Ir(CH₂CHCH₂)(CO)₃* dissociation to Ir(CH₂CHCH)(CO)₃* + H* on CO/Ir(211) with 7.7 CO species/nm², in-plane cell area 1.82 nm² | r2SCAN+rVV10//rev-vdW-DF2 (remark: the same calculation in rev-vdW-DF2 missed its lab check on clean surfaces' barriers; only an estimate, as no saddle converged) | TS energy vs. gas-phase reactant: -2.27 eV
reaction Mo(N(CH3)2)4* → Mo(CH3NCH2)(N(CH3)2)3* + H* on Si-terminated tetragonal MoSi2(112) precovered with 6.1 Cl per nm², in-plane cell area 1.65 nm² | RPBE//rev-vdW-DF2 (remark: the surface itself rearranges; the layer rearranges into a higher form than its reference, and a lower one may exist; the search may have missed a lower arrangement of the layer; may include a further rebuilding of the surface; any barrier to entering the layer is left out) | TS energy vs. gas-phase reactant: 4.00 eV
dissociation of adsorbed SiHCl₃ into SiCl₃* and H* on the Ni/Si-terminated (111) surface of NiSi at an EtCp precoverage of 1.9 nm⁻², in-plane cell area 1.54 nm² | r2SCAN+rVV10//rev-vdW-DF2 (remark: the same calculation in rev-vdW-DF2 missed its lab check on clean surfaces' barriers; any barrier to entering the layer is left out; the saddle is mainly another motion than the bond's breaking) | TS energy vs. gas-phase reactant: -0.23 eV
reaction chd* → cyclo[CH2CHCHCHCHCH]* + H* on Ru(0001) precovered with 1.3 hfac per nm², 1.59 nm² cell, chd: 1,3-cyclohexadiene, hfac: hexafluoroacetylacetonate | optB88-vdW//rev-vdW-DF2 (remark: the same calculation in rev-vdW-DF2 missed its lab check on clean surfaces' barriers; any barrier to entering the layer is left out) | TS energy vs. gas-phase reactant: -2.54 eV
the reaction BH3* → BH2* + H* on Rh(211) precovered with 1.7 hfac per nm², 1.78 nm² cell, hfac: hexafluoroacetylacetonate | RPBE//rev-vdW-DF2 (remark: the layer has a lower arrangement that the search missed; the search may have missed a lower arrangement of the layer; any barrier to entering the layer is left out) | TS energy vs. gas-phase reactant: -1.82 eV
reaction Ti(CH3)Cl3* → Ti(CH2)Cl3* + H* on Al-terminated γ-TiAl(110) precovered with 6.6 C2H5 per nm², in-plane cell area 1.37 nm² | r2SCAN+rVV10//rev-vdW-DF2 (remark: the same calculation in rev-vdW-DF2 missed its lab check on clean surfaces' barriers; the surface itself rearranges; the layer rearranges into a higher form than its reference, and a lower one may exist; may include a further rebuilding of the surface; the slab's lower magnetic state isn't used) | TS energy vs. gas-phase reactant: 2.37 eV
the reaction AlI3* → AlI2* + I* on Al/Ir-terminated IrAl(110) precovered with 3.9 Al per nm², 1.02 nm² cell | RPBE//rev-vdW-DF2 | TS energy vs. gas-phase reactant: -1.80 eV | transition-state destabilization relative to the clean surface, both energies referenced to the gas (positive = less stable): 0.11 eV
surface reaction Rh(CH₂CHCH₂)(CO)₂* → Rh(CO)₂* + CH₂CHCH₂* on the (011) face of MnP-type RhSi (lattice axes ordered b < a < c) with Si termination and 12.6 preadsorbed Si per nm², in-plane cell area 1.58 nm² | r2SCAN+rVV10//rev-vdW-DF2 (remark: the same calculation in rev-vdW-DF2 missed its lab check on clean surfaces' barriers; the search may have missed a lower arrangement of the layer) | TS energy vs. gas-phase reactant: -1.82 eV | transition-state destabilization relative to the clean surface, both energies referenced to the gas (positive = less stable): 1.17 eV
reaction Co(iPr-dad)2* → Co(CH3CH(CH3)NCHCNCH(CH3)CH3)(iPr-dad)* + H* on Co/Si-terminated CoSi(100) precovered with 0.6 iPr-dad per nm², 1.56 nm² cell, iPr-dad: 1,4-diisopropyl-1,4-diazabutadiene | RPBE//rev-vdW-DF2 (remark: any barrier to entering the layer is left out) | TS energy vs. gas-phase reactant: 1.56 eV
H₂O* dissociation to OH* + H* on CO/Mo(321) with 9.0 CO species/nm², in-plane cell area 1.11 nm² | r2SCAN+rVV10//rev-vdW-DF2 (remark: the same calculation in rev-vdW-DF2 missed its lab check on clean surfaces' barriers; the layer has a lower arrangement that the search missed; the layer rearranges into a higher form than its reference, and a lower one may exist; the search may have missed a lower arrangement of the layer; any barrier to entering the layer is left out) | TS energy vs. gas-phase reactant: -0.10 eV
reaction TaF₅* → TaF₄* + F* on Si-terminated TaSi₂(101̄2) precovered with 15.7 F per nm², in-plane cell area 1.53 nm² | RPBE//rev-vdW-DF2 (remark: the layer has a lower arrangement that the search missed; the surface itself rearranges; counts from the reactant's rearranged layer; the search may have missed a lower arrangement of the layer; may include a further rebuilding of the surface; any barrier to entering the layer is left out) | TS energy vs. gas-phase reactant: 1.06 eV
SiH₃N(CH₃)₂(ads) → SiH₂N(CH₃)₂(ads) + H(ads) on WSi₂(112) (tetragonal, Si termination, O precoverage 12.9 nm⁻²), in-plane cell area 1.24 nm² | RPBE//rev-vdW-DF2 (remark: the surface itself rearranges; may include a further rebuilding of the surface; any barrier to entering the layer is left out) | TS energy vs. gas-phase reactant: 1.29 eV
reaction Ti(N(CH3)2)3(Cp)* → Ti(CH3NCH2)(N(CH3)2)2(Cp)* + H* on N/Ti-terminated TiN(100) | RPBE//rev-vdW-DF2 (remark: the barrier may be too low, as DFT didn't follow the whole path) | TS energy vs. gas-phase reactant: 2.82 eV
bond scission Si₂H₆* → SiH₃SiH₂* + H* on Ru/Si-terminated CsCl-structure RuSi(110) bearing 3.1 coadsorbed PF₃ per nm², in-plane cell area 0.97 nm² | r2SCAN+rVV10//rev-vdW-DF2 (remark: the same calculation in rev-vdW-DF2 missed its lab check on clean surfaces' barriers) | TS energy vs. gas-phase reactant: -1.64 eV | transition-state destabilization relative to the clean surface, both energies referenced to the gas (positive = less stable): 0.90 eV
the reaction Cu(P(CH3)3)(Cp)* → Cu(Cp)* + P(CH3)3* on Al-terminated θ-CuAl2(001) precovered with 3.3 (Cp) per nm², 1.83 nm² cell | RPBE//rev-vdW-DF2 (remark: the barrier may be far too high, as the path may not begin at the reactant's lowest pose; the layer rearranges into a higher form than its reference, and a lower one may exist; the search may have missed a lower arrangement of the layer) | TS energy vs. gas-phase reactant: 2.75 eV
reaction ScCp3* → ScCp2* + (Cp)* on Al/Sc-terminated Al3Sc(111) precovered with 2.5 CH3CH(CH2)CH3 per nm², in-plane cell area 2.03 nm² | r2SCAN+rVV10//rev-vdW-DF2 (remark: the same calculation in rev-vdW-DF2 missed its lab check on clean surfaces' barriers; the barrier may be too high, as the path starts above the reactants' lowest state; any barrier to entering the layer is left out; only an estimate, as no saddle converged) | TS energy vs. gas-phase reactant: -0.84 eV
TiI₄* → TiI₃* + I* on Ti-precovered, Al-terminated Al₃Ti(110) (17.9 Ti/nm²), in-plane cell area 1.4 nm² | r2SCAN+rVV10//rev-vdW-DF2 (remark: the same calculation in rev-vdW-DF2 missed its lab check on clean surfaces' barriers; may include the slab's own magnetism; the program warned about an electronic state; the top lies below the separated reactants or products) | TS energy vs. gas-phase reactant: -7.67 eV | transition-state destabilization relative to the clean surface, both energies referenced to the gas (positive = less stable): -5.04 eV
surface reaction AlCl₃* → AlCl₂* + Cl* on NiAl (110), Al/Ni-terminated, carrying 3.7 Cp per nm² beforehand, in-plane cell area 1.64 nm² | r2SCAN+rVV10//rev-vdW-DF2 (remark: the same calculation in rev-vdW-DF2 missed its lab check on clean surfaces' barriers; the saddle has no imaginary mode on a rigid slab; any barrier to entering the layer is left out) | TS energy vs. gas-phase reactant: -0.23 eV
dissociation of adsorbed SiH₃Cl into adsorbed SiH₂Cl and H on the Si-terminated C54-TiSi₂(111) surface precovered with 4.4 CH₃CH(CH₃)O/nm², in-plane cell area 1.36 nm² | RPBE//rev-vdW-DF2 (remark: the layer has a lower arrangement that the search missed; the surface itself rearranges; counts from the reactant's rearranged layer; the top may be too high, as its layer is in a higher form than the reactant's; the search may have missed a lower arrangement of the layer; any barrier to entering the layer is left out) | TS energy vs. gas-phase reactant: 1.63 eV
the reaction Co(tmeda)Cl2* → Co(CH3N(CH3)CH2CHN(CH3)CH3)Cl2* + H* on Si-terminated CoSi2(111) precovered with 8.1 Cl per nm², 1.49 nm² cell, tmeda: tetramethylethylenediamine | rev-vdW-DF2 (remark: this method missed its lab check on clean surfaces' barriers; the barrier may be far too high, as the path may not begin at the reactant's lowest pose; the surface itself rearranges) | TS energy vs. gas-phase reactant: 1.38 eV
SiCl₄* → SiCl₃* + Cl* on the Ni-terminated δ-Ni₂Si(100) surface (b < a < c setting) with 7.6 O/nm² preadsorbed, in-plane cell area 1.05 nm² | optB88-vdW//rev-vdW-DF2 (remark: the same calculation in rev-vdW-DF2 missed its lab check on clean surfaces' barriers; the layer has a lower arrangement that the search missed; the surface itself rearranges; counts from the reactant's rearranged layer; may include a further rebuilding of the surface; any barrier to entering the layer is left out) | TS energy vs. gas-phase reactant: -0.08 eV
SiF₃N(CH₃)₂* → N(CH₃)₂* + SiF₃* on the Si-terminated ZrSi₂(021) surface (c < a < b) | RPBE//rev-vdW-DF2 (remark: DFT didn't follow the whole path) | TS energy vs. gas-phase reactant: 1.24 eV
surface reaction Ni(CH₂CHCH₂)₂* → Ni(CH₂CHCH₂)(CH₂CCH₂)* + H* on silicon-terminated NiSi₂(111) precovered with 5.2 CH₂CHCH₂/nm², in-plane cell area 1.15 nm² | RPBE//rev-vdW-DF2 (remark: the layer has a lower arrangement that the search missed; the surface itself rearranges; the search may have missed a lower arrangement of the layer) | TS energy vs. gas-phase reactant: 4.07 eV
reaction Al(C₂H₅)₃* → Al(C₂H₅)₂* + C₂H₅* on Al-terminated Al₃Ta(110) whose surface already holds 2.9 N(CH₃)₂ per nm², in-plane cell area 1.4 nm² | optB88-vdW//rev-vdW-DF2 (remark: the same calculation in rev-vdW-DF2 missed its lab check on clean surfaces' barriers; the layer rearranges into a higher form than its reference, and a lower one may exist; any barrier to entering the layer is left out) | TS energy vs. gas-phase reactant: -0.59 eV